Mg₂ZnCdO₄ [P1̄, No. 2] by LDA (VWN) (remark: doubtful: it includes the strain energy of another functional's geometry) → ΔE vs. C2/m order 0.087 meV per atom
Hf₃PtSe₈ [P1, No. 1], P1 atomic arrangement by r²SCAN+D3(BJ) (remark: doubtful: it includes the strain energy of another functional's geometry) → ΔE vs. C2/m order 27.06 meV per atom
HfTiSe₄ [C2/c, No. 15] by BEEF-vdW (remark: doubtful: it includes the strain energy of another functional's geometry) → ΔE vs. C2/m order -0.869 meV per atom
MgY₂Zn₂Cd₂ [P1, No. 1] by HSE (remark: doubtful: it includes the strain energy of another functional's geometry) → ΔE vs. C2/m order 9.612 meV per atom
La₄Y₂Ge₃Se₃ [P1̄, No. 2] by HISS (remark: doubtful: it includes the strain energy of another functional's geometry) → ΔE vs. C2/m order 0.277 meV per atom
HfTa2AlC4 [P1], P1 order with 58% unlike pairs by rMS-RPBEl (remark: doubtful: it includes the strain energy of another functional's geometry) → ΔE vs. C2/m order 4.597 meV per atom
Sc₂InGa₂N₅ [P1, No. 1] by HSE (remark: doubtful: it includes the strain energy of another functional's geometry) → ΔE vs. C2/m order 2.207 meV per atom
Hf₄CN₂ [P1, No. 1] by HISS (remark: doubtful: it includes the strain energy of another functional's geometry) → ΔE vs. C2/m order -40.36 meV per atom
Pb₂STe [P2/m, No. 10] by PET-OMat-S (machine-learned potential) → ΔE vs. C2/m order 45.30 meV per atom
ZrICl [P-1] by r²SCAN+D3(BJ)+SOC (remark: doubtful: it includes the strain energy of another functional's geometry) → ΔE vs. C2/m order 14.79 meV per atom
RuTeCl [P1̄, No. 2], P1̄-type order, 54% pairs of dissimilar atoms by rev-vdW-DF2 (remark: doubtful: two programs disagree under rev-vdW-DF2) → ΔE vs. C2/m order -26.55 meV per atom